First-principles data

compound  space group  system  theory  remark  electronic density of states near the Fermi level (within about 0.2 eV) [states/eV per atom]
Au5 Ga2 Zn2  -  (001)-cut slab, ~10 Å thick, indexed on the ordered crystal's axes  BEEF-vdW  doubtful  0.270
Mo3 Ta3 W2  Immm  -  LDA  -  0.454